Simulation summary

When an F atom (bonded to Mo; F-Mo 1.86 Å) of intact adsorbed MoF6 on Ir(111) (clean surface) (surface concentration Γ = 0.98 nm⁻²) is calculated with r²SCAN+rVV10 (remark: partly dissociated, with a bond stretched by over 18%), the height h above the top non-H atom of the adsorbate-free slab is 4.1 Å. We ran rev-vdW-DF2 on H atom adsorbed on Ru(0001) at a CH precoverage of 9.8 nm⁻² (supercell area of 1.02 nm²) (remark: this method missed its lab check on clean surfaces) and found that its energy of formation from H₂(g) is -0.51 eV and its change in adsorption energy relative to the clean surface (positive = weaker binding) is 0.11 eV. When an ordered monolayer of the amine C10H6F17N (R-NH2 → RNH2*, R = 1H,1H,2H,2H-perfluorodecyl) on clean α-Al₂O₃(0001) surface (grafting density 2.56 molecules/nm², 1 per simulation cell) is calculated with BEEF-vdW on rev-vdW-DF2 geometries (remark: not checked against measurements), the grafting energy per molecule from the vapour onto the ungrafted surface (favourable when negative) is -2.15 eV. When a free-standing (010) film of 4 cation layers cut from polar orthorhombic (Pca21) Hf0.5Zr0.5O2 (polar axis c, Hf and Zr in alternate planes, bare) is calculated with HSE06 on r²SCAN+rVV10 geometries (remark: not checked against measurements), the surface energy σ (mean of both faces) is 1.81 J/m^2, the total energy relative to the bulk m-phase (P21/c) is 816.7 meV per cation, the polymorph energy of the bulk from which the slab was cut, measured from the monoclinic (P21/c) bulk is 66.5 meV per cation and the absolute difference in E_vac between the top and bottom surfaces is 0.00 eV. When Si solute atom at the [11̄0]-axis Σ3 symmetric tilt CSL boundary on the (112) plane of bcc Mo (Γ = 1/0.73 atoms/nm²) is calculated with DFT (r2SCAN) (remark: not checked against measurements), the solute segregation energy at the fracture surface, lowest-energy site of both surfaces, relative to a substitutional site in bulk Mo (negative means attraction to the surface) is -1.44 eV. We ran ωB97M-V//ωB97X-D3(BJ) on the gas-phase dissociation GaMe(OiPr)⁺ → GaMe + OiPr⁺ (rearranged) (remark: not checked against measurements) and found that its D(0 K) is 1.51 eV. When the reaction Hf* + 4 F* + 4 Hacac(g) → Hf vacancy + Hf(acac)4(g) + 4 HF(g) at a top Hf atom (originally bonded to 6 F) on non-crystalline HfF₄ (1.39 nm² supercell) is calculated with r²SCAN+rVV10 (remark: this method missed its lab check on which materials etch; one site of one small amorphous model), the total reaction energy per atom removed is 2.95 eV. When Si–F bond cleavage in Si(OH)₃-F by NH₃ in aqueous solution (3 additional explicit water molecules, 1 M etchant, associative mechanism) is calculated with B3LYP-D4/C-PCM (remark: this method missed its lab check), the Gibbs free energy at 25 °C of the upper point relative to the lower point (points taken from the ωB97M-V barrier) is 58.3 kJ/mol. We ran ωB97M-V//ωB97X-D3(BJ) on the gas-phase dissociation AlMe2(Me-amd)⁻ → AlMe(Me-amd) + CH3⁻ (Me-amd: N,N'-dimethylacetamidinato) (remark: not checked against measurements; the ion is at best metastable; a dipole-bound anion wouldn't show in this basis) and found that its D(0 K) is 3.01 eV. We ran LAK on r²SCAN geometries on an O atom (bonded to 2 In and 2 Zn; 3.56 Å from the defect) at an O vacancy holding two H (charge +2; as one H on metal and a hydroxyl; the missing O was bonded to 2 In and 1 Ga; nearest metals In at 2.1 Å, In at 2.4 Å, Ga at 2.4 Å, Ga at 3.2 Å and Zn at 3.5 Å) in amorphous multicomponent oxide with In, Ga and Zn cations in a mole ratio of 3:1:2 (remark: such values missed their lab check; a learned potential made the glass; the sign means little, as η is near 1) and found that its NQCC C_Q for ¹⁷O is 2.90 MHz. When the gas-phase reaction SiCl3CH3 → SiCl2CH3 + Cl is calculated with ωB97M-V//PBE0-D3(BJ) (remark: not checked against measurements), the 298 K enthalpy of reaction is 475.6 kJ/mol. When CH3I adsorbed on Si-terminated PtSi(011) (axes b < a < c) is calculated with r²SCAN+rVV10//rev-vdW-DF2 (remark: the same calculation in rev-vdW-DF2 missed its lab check), the ΔE_ads (negative for stable adsorption) is -0.66 eV and the ΔE_form with CH₄, HI and H₂ gases as the energy reference is 0.07 eV.